Calculated properties

## HfFeSn (F4̄3m), species: As Ge Sb
r²SCAN results
energy given off on taking up solid As: 1.92 eV per As atom
first-stage gravimetric As uptake capacity: 3.2 %
reaction energy with solid Ge, positive when exothermic: 1.3 eV per Ge atom
first-stage gravimetric Ge uptake capacity: 3.1 %
energy given off on taking up solid Sb: 0.46 eV per Sb atom
first-stage gravimetric Sb uptake capacity: 6.5 %

## CuAl3PN5 (P21), (10-3) surface
r²SCAN results
surface formation energy: 1.96 J/m2

## Ag2MgGeS4 (I-4), P on S's site
the study of a defect (r²SCAN, along one configuration coordinate) results
defect electron-phonon coupling strength (Huang-Rhys S): 6.6
RT width of the acceptor PL band: 0.27 eV

## SnV₁₁S₁₆ (P2/m)
r²SCAN results
magnetic moment: 0.00 μ_B/atom

## NaTbS2 (Fd-3m), (100) surface
r²SCAN results
surface formation energy: 0.51 J/m2

## Cs₈Li₅Cu₃Te₈ (P6̄m2)
HSE06+D3 results
magnetic moment: 0.00 μ_B/atom

## Ba₂BiGaO₆ (Fm3̄m)
r²SCAN results
modulus of rigidity: 81 GPa
Young's modulus: 203 GPa

## Na₂MgSnSe₄ (P4/nbm)
r²SCAN+rVV10 results
formation energy: -1.04 eV/atom